{"formula": "Al5W", "sg": "#182", "case": "0.2 at% Al above stoichiometry", "xc": "PBEsol + transition-state theory with r2SCAN vibrations", "remark": "the same calculation in r2SCAN missed its lab check on diffusion in compounds; a lower path may exist", "activation energy for net-transport (non-tracer) diffusion of W in the basal plane at 300 °C [eV]": 4.93, "log10[D_W (cm² s⁻¹)] for net mass transport, not tracer diffusion, at 100 °C, ⊥ c": -68.8, "log10[D_W (cm² s⁻¹)] for net mass transport, not tracer diffusion, at 300 °C, ⊥ c": -45.5, "log10[D_W (cm² s⁻¹)] for net mass transport, not tracer diffusion, at 400 °C, ⊥ c": -39.1}
{"formula": "W5Si3", "sg": "#140", "case": "stoichiometric compound", "xc": "PBEsol + transition-state theory with r2SCAN vibrations", "remark": "the same calculation in r2SCAN missed its lab check on diffusion in compounds; leaves out a mechanism that could be faster; a lower path may exist", "activation energy for net-transport (non-tracer) diffusion of W in the basal plane at 300 °C [eV]": 5.11, "log10[D_W (cm² s⁻¹)] for net mass transport, not tracer diffusion, at 100 °C, ⊥ c": -69.1, "log10[D_W (cm² s⁻¹)] for net mass transport, not tracer diffusion, at 300 °C, ⊥ c": -45.0, "log10[D_W (cm² s⁻¹)] for net mass transport, not tracer diffusion, at 400 °C, ⊥ c": -38.4}